Computed values

According to DFT-PBEsol, Ru diffusion along the coincidence interface of Mo(110) with Ti-terminated TiN(111) (matched at 14:13 surface cells, rotated by 0.8°, TiN strained by 0.2% and -2.7%) (remark: the same calculation in r2SCAN missed its lab check; an idealized interface; may depend on the cell's width) has an activation energy for migration of the Ru interstitial or interstitialcy along [$\bar{1}$11] of 1.31 eV and an activation energy for migration of the Ru interstitial or interstitialcy along [1$\bar{1}$2] of 1.31 eV.
At the DFT-PBEsol level, ruthenium interfacial diffusion at the coincidence-lattice interface of Cu(111) against Ti(0001) (4:3 coincidence cell, rotation angle 30°, Ti strained by -0.6% and -0.6%) (remark: the same calculation in r2SCAN missed its lab check; an idealized interface; metastable, as the host can rebuild around the defect; the defect probably lies lower away from the interface) shows an activation energy for migration of the Ru interstitial or interstitialcy along [$\bar{1}$01] of 0.15 eV and an activation energy for migration of the Ru interstitial or interstitialcy along [1$\bar{2}$1] of 0.15 eV.